Simulation summary

With r²SCAN+rVV10, we obtain for a single ruthenium adatom supported on monolayer PtS2 in the 1T phase (remark: a lower site may have been missed; functionals disagree on its spin) a shortest adatom–S bond length at the saddle point of the hop with the lowest activation energy of 2.14 Å, a height h at the TS of the most favorable hop, above the top atom of the clean surface of 0.88 Å, a QTAIM (Bader) charge at the saddle point of the lowest-barrier hop of 0.57 e and an adatom local spin magnetic moment, magnitude, by Hirshfeld analysis at the saddle of the minimum-barrier hop of 1.87 μ_B.